Simulation summary

According to HSE06, P₂TaNbO₈ (Immm, orthorhombic) has a calculated band gap of 0.00 eV.

According to PBE, a neutral Ge vacancy (next to 1 Ge and 3 Si) in ordered Ge₀.₃₇₅Si₀.₆₂₅ (Cm, monoclinic) (32-atom cell, Ge-rich) (remark: doubtful: it includes the strain energy of another functional's geometry) has a formation energy of 2.37 eV.

According to PBE+D3(BJ), a two-dimensional structure of ordered W₀.₅Mo₀.₅Se₂ (C2/m, monoclinic) (2 layers) has an ionization potential of 5.00 eV.

At the PBEsol level, a (111)-oriented bcc wolfram surface (4.6 Å film) shows a surface energy of 3.86 J/m2. Measurements on W (Im-3m) find a mean surface energy of 2.8 J/m² (solid-vapor surface).